According to PBEsol, tetragonal CoNiCu(100) surface in #129 (4.9 Å thick layer) has a total magnetic moment per atom of 0.8 Bohr magnetons per atom. According to LAK, In_{Sn} in NiAs-type PtSn in #194 (on 1 of 16 sublattice sites) has a DOS near E_F (about ±0.4 eV) of 0.346 states/eV per atom. At the TM level, Co_{Si}^{0} in tetragonal CaCo2SiP in #107 (supercell size: 25 atoms) shows a DOS near E_F (about ±0.4 eV) of 0.644 states/eV per atom. At the PET-OMat-S (machine-learned potential) level, In3Al2GaN5As in Cm shows an isotropic aggregate V_P of 5.599 km/s, a speed of sound (shear waves, polycrystal) of 2.901 km/s and a Debye temperature from elastic wave velocities of 391.4 K. At the r2SCAN+D3(BJ) level, cubic Ba6MgPbO2 in #225 (remark: doubtful) shows an alloy formation enthalpy from the Pm-3m parent compounds Ba3MgO and Ba3PbO of 27.51 meV atom⁻¹. At the r²SCAN level, orthorhombic NaAgTe2O7 in #74 shows a volume per atom of 13 A^3/atom. At the PBEsol level, Ca_{Cr} in C40 CrSi2 (on 1 of 9 sublattice sites) (remark: doubtful) shows a substitution energy E_sub of 4.3 eV. According to HSE06, tetragonal VPdAu in #107 (remark: doubtful: it includes the strain energy of another functional's geometry) has a formation enthalpy of -0.1 eV per atom.